DFT results

PET-OMat-S (machine-learned potential) gives Pb₂CaTe₃ (Immm, #71) a lowest zone-centre optic mode frequency (negative when imaginary) of 36.21 cm-1.

PET-MAD-S 1.6 (machine-learned potential) gives GeMo₂C₂Sn (I-4m2, #119) a lowest zone-centre optic mode frequency (negative when imaginary) of -65.14 cm-1.

DFT-PBEsol predicts that NbTaC₂ (P-6m2, #187) (under an applied pressure of 5 GPa) has a lowest zone-centre optic mode frequency (negative when imaginary) of 165.5 cm-1.

GAM gives GaNiCo₂ (P4/mmm, #123) a lowest zone-centre optic mode frequency (negative when imaginary) of 185.5 cm-1.